First-principles data

β-Ga2O3 [C2/m], Cl migration by the interstitial mechanism, path: the lowest for long-range travel along one line, charge -1 by PBEsol (remark: not checked against measurements) -> Em 0.19 eV
reaction Si(CH3)2(N(C(CH3)(NCH3))(CH3))* → Me-amd* + Si(CH3)2* on Ru(0001), Me-amd: N,N'-dimethylacetamidinate by harmonic transition-state theory on rev-vdW-DF2 (remark: this method missed its lab check on barriers) -> log₁₀ of the forward rate constant kf (s⁻¹) at 200 °C 9.7, log₁₀ of the forward rate constant kf (s⁻¹) at 300 °C 10.5, log₁₀ of the forward rate constant kf (s⁻¹) at 400 °C 11.0, log₁₀(k_−1/s⁻¹), reverse step, per site with θ = 1 for each reacting adsorbate, T = 300 °C 6.6
adsorbed HCl on the clean p(2×2)-reconstructed Si0.5Ge0.5(100) surface with buckled dimers, coverage 0.82 per nm², intact by rev-vdW-DF2//r²SCAN+rVV10 (remark: the same calculation in r2SCAN+rVV10 missed its lab check; one random arrangement of the alloy; at best metastable, as a reacted form is lower in r2SCAN+rVV10) -> adsorption energy, defined as E(adsorbate/surface) − E(surface) − E(free adsorbate) -0.35 eV
single Br atom on freestanding graphene with a pore formed by removing one C₆ ring and replacing the 6 edge atoms with N by r²SCAN+rVV10 (remark: r2SCAN+rVV10 missed the one such barrier measured; may not be converged; the atom probably desorbs more easily than it passes) -> activation barrier for migration from the landing site through the 2D layer 0.71 eV